{"formula": "β-Si3N4(0001) (NH2: 6.0 nm⁻², NH: 6.0 nm⁻²)", "case": "band of the bend of NH bonded to Ru and Si (mixed with the bend of CH bonded to two C and Ru; the higher in wavenumber of 2 such; one mode per cell) at the reacting site after the step N-H* + RuCp2 → N-Ru(C5H5)* + CpH, 1.5 nm² cell", "xc": "GGA-PBEsol", "remark": "such values missed their lab check in r2SCAN+rVV10; the product may have lower forms", "harmonic frequency ω [cm^-1]": 996}
{"formula": "H-saturated Si(100)-2×1 (two H per dimer, one on each Si)", "case": "band of the bend of CH bonded to two C (mixed with the C-C stretch of CH bonded to two C; the 2nd highest in wavenumber of 7 such; one mode per cell) at the reacting site after the step Si-H* + CoCp2 → Si-C5H5* + CoH(C5H5), 1.2 nm² cell", "xc": "GGA-PBEsol", "remark": "the product may have lower forms", "harmonic frequency ω [cm^-1]": 1272}
{"formula": "monoclinic HfO2", "sg": "P21/c", "case": "Ca on Hf's site next to S on O's site, charge +4, at a 3-fold site of O, C1 symmetry, local vibrational mode: the 3rd highest of 3", "xc": "r²SCAN", "remark": "its lab check passed, but had no case like this; the structure may be metastable in r2SCAN; may lie within the host's longitudinal optical band", "harmonic frequency ω [cm^-1]": 850, "vibrational frequency in the harmonic approximation with the defect's sulfur-32 replaced by sulfur-34 [cm^-1]": 842}
{"formula": "pristine Mo(110)", "case": "band of the rock of CH3 bonded to three Mo (the higher in wavenumber of 2 such; one mode per cell) at the reacting site after the step GaMe3 → GaMe2* + Me*, 1.1 nm² cell", "xc": "r²SCAN+rVV10", "remark": "such values missed their lab check in r2SCAN+rVV10; the product may have lower forms", "harmonic frequency ω [cm^-1]": 601, "harmonic wavenumber ν̃ of the deuterated analogue (D instead of H) [cm^-1]": 449}